r2SCANh predicts that LiTlZn14S16 in P3m1 has a calculated band gap in the presence of spin-orbit coupling of 1.97 eV, a density ρ of 4.25 g/cm3 and a formation energy with respect to competing phases of 20 meV per atom.

r2SCANh gives CuZn10InS12 in P31m a calculated band gap in the presence of spin-orbit coupling of 1.51 eV, a density ρ of 4.22 g/cm3 and a formation energy with respect to competing phases of 29 meV per atom.

r2SCANh predicts that Ca15PoS14 in Immm has a calculated band gap in the presence of spin-orbit coupling of 1.84 eV, a density ρ of 2.92 g/cm3 and a formation energy with respect to competing phases of 27 meV per atom.

HSE06 predicts that SrCa6Zn8Os(CO3)16 in R-3 has a calculated band gap in the presence of spin-orbit coupling of 2.68 eV.

r2SCANh predicts that Li3Pr4ScMo8O32 in C2 (remark: 4f levels left out) has a calculated band gap in the presence of spin-orbit coupling of 1.49 eV.

HSE06 predicts that TlRu11O44(IO3) in P1 has a calculated band gap in the presence of spin-orbit coupling of 1.23 eV.

HSE06 predicts that K2LaTh5O11N in P-3m1 has a calculated band gap in the presence of spin-orbit coupling of 3.86 eV, a density ρ of 7.92 g/cm3 and a formation energy with respect to competing phases of 46 meV per atom.

HSEsol predicts that Tl2Ag7Zn16Al7Te32 in Cm has a calculated band gap in the presence of spin-orbit coupling of 1.43 eV, a density ρ of 5.73 g/cm3 and a formation energy with respect to competing phases of 29 meV per atom.

HSEsol gives Mg11GeTe8Se4 in P1 a calculated band gap in the presence of spin-orbit coupling of 1.99 eV, a density ρ of 3.78 g/cm3 and a formation energy with respect to competing phases of 60 meV per atom.

HSE06+D3 gives As15Te2S16Br15 in P1 a calculated band gap in the presence of spin-orbit coupling of 1.87 eV, a density ρ of 4.31 g/cm3 and a formation energy with respect to competing phases of 15 meV per atom.

HSEsol predicts that Mg11GaSe8S4 in P1 has a calculated band gap in the presence of spin-orbit coupling of 1.56 eV and a formation energy with respect to competing phases of 92 meV per atom.

HSE06 predicts that LaTa3W2MoS12 in P2_1/m has a calculated band gap in the presence of spin-orbit coupling of 1.30 eV.

HSE06 gives YIn15N16 in I-43m a calculated band gap in the presence of spin-orbit coupling of 0.80 eV.

r2SCANh predicts that Ba7CuAl17Se32 in P1 has a calculated band gap in the presence of spin-orbit coupling of 2.77 eV, a density ρ of 4.08 g/cm3 and a formation energy with respect to competing phases of 34 meV per atom.

HSE06 gives Sr9Lu3ScGa2O18 in P-3c1 a calculated band gap in the presence of spin-orbit coupling of 5.00 eV.

HSE06 gives TlBa7V16O40(SeO3)8 in Pm a calculated band gap in the presence of spin-orbit coupling of 2.03 eV.

r2SCANh gives Li3Pr4InMo8O32 in C2 (remark: 4f levels left out) a calculated band gap in the presence of spin-orbit coupling of 1.54 eV.

r2SCANh gives ordered LaGa0.125Al0.875O3 in Pm-3m a calculated band gap in the presence of spin-orbit coupling of 4.76 eV, a density ρ of 6.69 g/cm3 and a formation energy with respect to competing phases of 8 meV per atom.

HSE06 gives Li3CuGaAl3Ge8N16 in P1 a calculated band gap in the presence of spin-orbit coupling of 2.85 eV.

HSE06 predicts that Ba7SnV16O40(SeO3)8 in Pm has a calculated band gap in the presence of spin-orbit coupling of 2.26 eV.

HSE06 predicts that Mg31SnO32 in Pm-3m has a calculated band gap in the presence of spin-orbit coupling of 3.13 eV.

HSE06 gives Gd7TiTa8O32 in C2 a calculated band gap in the presence of spin-orbit coupling of 3.03 eV.

HSE06 gives Na2MgSnSi4O12 in P2/c a calculated band gap in the presence of spin-orbit coupling of 5.63 eV.

r2SCANh predicts that ordered Hg0.25Zn0.75Be2Se3 in Cm has a calculated band gap in the presence of spin-orbit coupling of 2.94 eV, a density ρ of 5.06 g/cm3 and a formation energy with respect to competing phases of 46 meV per atom.